PET-OMat-S (machine-learned potential) run on Hg4MgS2Se3 (R3m) finished: lowest optical-branch frequency at the BZ center (negative for an imaginary mode) = 18.27 cm-1